Calculated properties

1. outward diffusion of B at the Si/Ti-terminated C54-TiSi2(131) surface, axes a < b < c, 1.4 B atoms/nm², from its most stable site 2.15 to 4.3 Å deep to that up to 2.15 Å deep: r²SCAN+rVV10 on rescaled rev-vdW-DF2 geometries (remark: not checked against measurements; the saddle leads to a state with a displaced host atom) overall barrier (without zero-point energy) 0.59 eV
2. thermal ALD of NiSi on Ni/Si-terminated NiSi(010) (axes b < a < c) from NiCl2, then SiH3CH3, doses: 10 Pa for 2 s then 100 Pa for 10 s, with 5 s purges: a mean-field microkinetic model on r²SCAN+rVV10//rev-vdW-DF2 (worse than guessing on published processes) (remark: this model missed its lab check; growth may be false or begin too cold, as the functionals may put it too far downhill; growth from the precursor alone may be false; some by-products' volatility is assumed; saturation is unsure, as dense layers rebuild the surface; self-limited growth, off the film's composition, with solid NiCl2 favoured) net Ni growth per cycle (100 °C) 6.8 atoms/nm², net Si growth per cycle (100 °C) 0.25 atoms/nm²
3. OH-covered a-SiO2 with 4.1 OH nm⁻², reaction O-H* + SiMe2(NMe2)2 → O-SiMe2(NMe2)* + HNMe2 (first ligand exchange), 1.45 nm² surface cell: r²SCAN+rVV10 (remark: this method missed its lab check on barriers; a higher saddle may lie on the way; one patch of a glass that a learned potential made; other bonds change too; the path ends above the lowest product, and the step's own rise may be far lower; the saddle covers only a later part of the step) overall barrier (largest rise from any state to a later one, desorption included) 0.87 eV
4. monoclinic zirconia (No. 14), substitutional platinum impurity at the zirconium site, charge +2, spin 1, about C1 symmetry, nucleus: O with 1 Pt at 1.95 Å and 3 Zr at 2.27 to 2.65 Å, 3.02 Å from the atom with the most spin: r²SCAN on HSE06 geometries (remark: a lower, rearranged state exists) quadrupole coupling eQVzz/h of ¹⁷O 6.07 MHz, net spin on the atom (in its Voronoi cell) 0.242 electrons
5. F on O's site in amorphous In-Ga oxide (In:Ga = 1:5), at an O site originally bonded to Ga at 1.83 Å, Ga at 1.95 Å, Ga at 1.95 Å: DD-PBE0 (remark: a learned potential made the glass; not checked against measurements; one site in one model) Fermi level, counted upwards from the conduction band minimum, at which the ion takes two electrons and parts into a neutral O vacancy and a distant ion (charge +1) 0.31 eV
6. (101)[010] symmetric tilt grain boundary in C11b MoSi2, tensile test normal to the boundary, 0 K, zero in-plane strain, 30-site bicrystal, min. width 3.2 Å, GB separation 15 Å: r2SCAN meta-GGA (remark: not checked against measurements; too small to tell from the scatter between runs) change in the ideal tensile strength from the perfect crystal's (that being pulled the same way in its smallest cell) -6.0 %
7. alpha-Al2O3 (R-3c), Na on Al's site, charge +1, C3 symmetry, atom: the defect's Na, with 6 O as neighbours: r2SCAN meta-GGA (remark: the ground state's spin is unsure; a nearby empty level may soften the modes too much) on-site force constant (stiffest axis, with all other atoms held) 11.1 eV/Å², on-site force constant (middle axis, with all other atoms held) 11.0 eV/Å², on-site force constant (softest axis, with all other atoms held) 6.64 eV/Å²
8. Al/GaAs(110) (single adatom, bare surface): r²SCAN+rVV10 (remark: this method missed its lab check on metal adatoms) adsorption energy from the free atom (negative if bound) -2.302 eV
9. ZnInGaO4 (indium gallium zinc oxide) (No. 160), substitutional nitrogen impurity at the oxygen site, ordered cell, site: O, coordination: 3 Ga + 1 Zn, charge: 0, unpaired electrons: 1, defect conc.: 1E+20 cm-3: HSE06 (partly with r²SCAN force constants) + T-matrix and Boltzmann transport (remark: the same calculation in r2SCAN missed its lab check; leaves out scattering by the defect's spin or reorientation; the real, disordered material conducts heat much less well) mean phonon-defect scattering rate from the force-constant change alone (2 THz) 0.52 ns⁻¹
10. ZB indium phosphide, defect pair of an interstitial hydrogen atom and a substitutional magnesium impurity at the indium site, charge 0, atom: Mg with 1 H at 2.06 Å and 3 P at 2.44 to 2.45 Å, part of the defect: r2SCAN meta-GGA Bader charge of Mg (ground state) 1.53 e
11. GaN(10-10), with one NH2 on each top Ga and one H on each top N, after replacing 4.1 NH2 per nm² by Br, removal of one surface atom as GaBr3(g), 0.99 nm² cell: rev-vdW-DF2//r²SCAN+rVV10 (remark: not checked against measurements; an upper bound) removal energy (at the easiest site found, with any ligands taken from the surface) 8.22 eV
12. TaN (tantalum nitride) (No. 225), suspended 0.43 nm diameter [100]-oriented nanowire, 6 atoms/cell, cell formula Ta3N3, 300 K, I ∥ wire axis: PBEsol + non-self-consistent spin-orbit coupling on rescaled r²SCAN geometries (remark: not checked against measurements) ballistic conductance (Fermi level shifted by -0.2 eV) 2.96 G₀, ballistic conductance (Fermi level shifted by -0.1 eV) 2.98 G₀, ballistic conductance (Fermi level shifted by +0.1 eV) 2.02 G₀, ballistic conductance (Fermi level shifted by +0.2 eV) 2.00 G₀
13. BN (F-43m), O on N's site next to O on N's site, charge 0, Cs symmetry: HSE06 at r²SCAN's lattice mean distance from O to 3 B neighbours (for the defect's O with the shorter distance to its nearest B) 1.477 Å, mean distance from O to 3 B neighbours (for the defect's O with the longer distance to its nearest B) 1.537 Å
14. cubic diamond (carbon), substitutional calcium, neutral defects at 1e20 cm⁻³: HSE06 (partly with r²SCAN force constants) + T-matrix and Boltzmann transport (remark: the same calculation in r2SCAN missed its lab check; rough, as its electronic state depends on the k-points) lattice thermal conductivity at 200 K 1040 W/(m K), lattice thermal conductivity at 400 K 461 W/(m K), lattice thermal conductivity at 600 K 395 W/(m K)
15. SrTiO3 in non-crystalline form, reaction Ti-O + NH3 → Ti-NH2 + H-O of one molecule with one Ti-O bond, single site picked for low TS energy, d(Ti–O) = 1.77 Å, attacked Ti coordination 5 O, leaving O coordination 1 Ti + 3 Sr, angles to the bond at that O = 91°, 100°, 147°: PBE0-D3(BJ) on r²SCAN+rVV10 geometries (remark: not checked against measurements; a learned potential made the glass; other bonds change too; the search is unsure in glasses with a metal) energy of the molecule beside the bond before it reacts (relative to the free gas and the empty glass) 0.05 eV
16. a single Zn adatom on bare β-Mo2N(001): rev-vdW-DF2 (remark: the same calculation in r2SCAN+rVV10 missed its lab check on barriers) hopping diffusion barrier in the easiest direction 0.640 eV, hopping diffusion barrier in the second easiest direction 0.688 eV
17. a-GaZnO (Ga:Zn = 1:1), Ga atom (bonded to 4 O; 3.54 Å from the defect) at an O vacancy holding one H (charge -1; as H on metal; the missing O was bonded to 2 Ga and 1 Zn; nearest metals Ga at 1.9 Å, Zn at 2.1 Å, Ga at 2.6 Å, Zn at 3.0 Å and Zn at 3.1 Å): HSE06 on r²SCAN geometries (remark: such values missed their lab check; a learned potential made the glass; metals trap two of the electrons; the sign means little, as η is near 1) quadrupole coupling C_Q of ⁷¹Ga -13.0 MHz
18. 2H-aluminum nitride, substitutional technetium impurity at the aluminum site, charge -2, spin 2, about Cs symmetry, nucleus: Al with 4 N at 1.82 to 1.91 Å, 3.33 Å from the atom with the most spin, mean of 2 alike: PBEsol on HSE06 geometries (remark: the isotropic part lacks core polarization) isotropic ²⁷Al hyperfine coupling a 4.62 MHz, axial ²⁷Al hyperfine coupling b (A∥ = a + 2b) 0.43 MHz
19. TaF5* → TaF4* + F* on the Al-terminated Al3Ta(110) surface with 7.2 CH3/nm² preadsorbed, surface cell area 1.4 nm²: RPBE//rev-vdW-DF2 (remark: the layer has a lower arrangement that the search missed; the saddle has no imaginary mode on a rigid slab; the layer rearranges into a lower form than its reference) energy of the transition state less that on the clean surface, both relative to the gas 2.75 eV
20. Si-H scission by HF (aq., Si(SiH3)3-H cluster for Si), microsolvated by 6 extra waters, 1 mol/L etchant, associative route: r²SCAN-D4/SMD//B3LYP-D4 (remark: this method missed its lab check; in ωB97M-V/SMD it lies below a neighboring minimum, so is no barrier from that side) Gibbs energy of the first transition state relative to the separated reactants (Si-F forms and 2 H transfers, 25 °C) 72.2 kJ/mol
21. Al–N oxidation by H2O2(aq) in AlN modeled as the Al(OH)2(H2O)-NH2 cluster, explicit solvation by 3 extra waters, 1 molar etchant, oxidation in more than one elementary step: PBE0-D3(BJ)/SMD//B3LYP-D4 (remark: this method missed its lab check; includes the metal's uptake of water; the metal may hold too few waters) Gibbs energy of the reactant complex relative to the separated reactants (25 °C) 5.5 kJ/mol, Gibbs energy of the first transition state relative to the separated reactants (Al-O forms and 2 H transfers, 25 °C) 42.7 kJ/mol, Gibbs energy of the intermediate relative to the separated reactants (with the bond whole and a new group other than water on the metal, 25 °C) 22.1 kJ/mol, Gibbs energy of the second transition state relative to the separated reactants (N-O forms, Al-N breaks, O-O breaks and H transfer, 25 °C) 134.6 kJ/mol, Gibbs energy of the product complex relative to the separated reactants (25 °C) -99.8 kJ/mol
22. monoclinic hafnium oxide (No. 14), defect pair of a substitutional yttrium impurity at the hafnium site and a substitutional magnesium impurity at the hafnium site, charge -1, atom: Y with 7 O at 2.17 to 2.85 Å, part of the defect: r²SCAN ΔSCF (remark: such values missed their lab check, which had only other elements) core-level Y 3d binding-energy shift (relative to Y on Hf's site at charge -1) 0.33 eV, initial-state part of the Y 3d shift (relative to Y on Hf's site at charge -1) 0.36 eV, final-state (screening) part of the Y 3d shift (relative to Y on Hf's site at charge -1) -0.03 eV
23. a-InGaO (In:Ga = 1:2), Ga atom (bonded to 5 O; 2.56 Å from the defect) at an O vacancy holding one H (charge -1; as H on metal; the missing O was bonded to 1 In and 2 Ga; nearest metals Ga at 1.5 Å, In at 1.6 Å, Ga at 2.3 Å, Ga at 3.3 Å and In at 3.4 Å): HSE06 on r²SCAN geometries (remark: such values missed their lab check; a learned potential made the glass; metals trap two of the electrons, and in HSE06 such forms are almost never as stable as charge +1) quadrupole coupling C_Q of ⁷¹Ga -13.5 MHz
24. sinoite (disilicon dinitride oxide), defect pair of a substitutional boron impurity at the silicon site and a substitutional aluminum impurity at the silicon site, lowest-energy configuration for each charge state: HSE06 hybrid DFT (remark: the supercell may bias an open shell's anisotropy; not checked against measurements) slope of the formation energy with tensile biaxial strain in the (001) plane (charge +1, Fermi level at the valence band top) 119 meV/%, slope of the formation energy with tensile strain under uniaxial stress along [100] (charge +1, Fermi level at the valence band top) 47 meV/%